DFT results

We ran DD-PBE0 on HSE06 geometries on a complex of silicon on the aluminum site and hafnium on the aluminum site (Si_Al–Hf_Al) in wurtzite aluminium nitride [No. 186] (charge -1, spin 1/2, about Cs symmetry, nucleus: Al with 4 N at 1.88 to 1.90 Å, 5.29 Å from the atom with the most spin, mean of 2 alike) (remark: the isotropic part lacks core polarization) and found that its isotropic ²⁷Al hyperfine coupling a is 11.8 MHz and its axial ²⁷Al hyperfine coupling b (A∥ = a + 2b) is 0.71 MHz.

When rhodium in an interstitial position (Rh_i) in alpha-aluminium oxide (charge 0, spin 1/2, about C1 symmetry, nucleus: Al with 5 O at 1.78 to 2.20 Å and 1 Rh at 2.16 Å, 2.16 Å from the atom with the most spin) is calculated with HSE06 hybrid DFT (remark: the isotropic part lacks core polarization), the isotropic ²⁷Al hyperfine coupling a is -69.7 MHz and the axial ²⁷Al hyperfine coupling b (A∥ = a + 2b) is -1.20 MHz.